First-principles data

r2SCAN+rVV10 with HSE06 band edges run on guanajuatite (Bi₂Se₃), O_Se defect, 4c position, (x, y, z) = (0.22, 0.25, 0.3) finished: E(0/2+) - E_VBM = 0.54 eV, E_CBM - E(0/2+) = 0.99 eV
r2SCAN with HSE06 band edges run on Zr3O3N2 (Cm), interstitial H finished: E(-/+) - E_VBM = 2.83 eV, E_CBM - E(-/+) = 1.05 eV
r2SCAN with HSE06 band edges run on ordered CaGe₀.₅Si₀.₅N₂ (I-4), Hᵢ defect finished: E(-/+) - E_VBM = 3.02 eV, E_CBM - E(-/+) = 1.99 eV
r2SCAN+rVV10 with HSE06 band edges run on CuGa₃As₂Te₂ (P-4m2), Mg_Cu defect finished: E(0/+) - E_VBM = 0.92 eV, E_CBM - E(0/+) = 0.01 eV
r2SCAN with HSE06 band edges run on Ti₂FePtSb₂ (I-42d), V_Sb defect finished: E(-/0) - E_VBM = 0.69 eV, E_CBM - E(-/0) = 0.91 eV, E(2-/-) - E_VBM = 0.79 eV, E_CBM - E(2-/-) = 0.80 eV, E(3-/2-) - E_VBM = 1.03 eV, E_CBM - E(3-/2-) = 0.56 eV
r2SCAN+rVV10 with HSE06 band edges run on ordered MgTe₀.₂₅Se₀.₇₅ (R3m), N_Te defect (remark: further charges may be stable) finished: E(-/0) - E_VBM = 0.39 eV, E_CBM - E(-/0) = 2.06 eV
HSE06 run on Ruddlesden–Popper NaNdTiO₄ (P4/nmm), V_O defect, 2c position, (x, y, z) = (0.25, 0.25, 0.91) (remark: The perfect crystal gains by a distortion that a defect or a carrier set off in another calculation, so it is probably unstable at 0 K, and these numbers are for the undistorted form; 4f levels left out) finished: E(+/2+) - E_VBM = 3.64 eV, E_CBM - E(+/2+) = 0.65 eV, E(0/+) - E_VBM = 3.71 eV, E_CBM - E(0/+) = 0.58 eV
HSE06 run on BaAg₂SnSe₄ (I222), La_Ba defect (remark: further charges may be stable) finished: E(-/+) - E_VBM = 0.76 eV, E_CBM - E(-/+) = 0.11 eV